Formula  Space group  System  Method  Remark  Result
CsGaS2-mC16  C2/c  +2.4% biaxial strain in the (001) plane  PET-OMAD-S (machine-learned potential)  -  E(ε) − E(0) 2.513 meV/atom; mean in-plane normal stress in the tension-positive convention 0.522 GPa
La4Y2O9  C2/m  -2.25% biaxial strain in the (001) plane  PET-OMat-S (machine-learned potential)  -  E(ε) − E(0) 11.87 meV/atom; mean in-plane normal stress in the tension-positive convention -5.571 GPa
Sc₂InAlN₄  P2/m  ε_biax = -1% in the (001) plane  DFT (LDA)  -  E(ε) − E(0) 3.632 meV/atom; mean in-plane normal stress in the tension-positive convention -5.301 GPa
cadmium antimonide (CdSb)  Pbca  ε_biax = -2% in the (010) plane  DFT-PBE  doubtful  E(ε) − E(0) 5.140 meV/atom
2H-WSe2  P63/mmc  +1.6% uniaxial strain along [1-100]  vdW-DF-cx  -  E(ε) − E(0) 2.906 meV/atom; σ_uniaxial (tensile > 0) 2.906 GPa
MgZnNF  P-6m2  ε_biax = -2% in the (0001) plane  SevenNet-0 (machine-learned potential)  -  E(ε) − E(0) 7.849 meV/atom; mean in-plane normal stress in the tension-positive convention -5.255 GPa
SnGeSSe3  P3m1  -2.4% biaxial strain in the (0001) plane, other dimensions held  PET-OMat-S+D3(BJ) (machine-learned potential)  -  E(ε) − E(0) 13.41 meV/atom; mean in-plane normal stress in the tension-positive convention -3.934 GPa
NbW₂MoSe₈  Imm2  ε_biax = +2.25% in the (010) plane  PBE+D3(BJ)  -  E(ε) − E(0) 12.79 meV/atom; mean in-plane normal stress in the tension-positive convention 4.502 GPa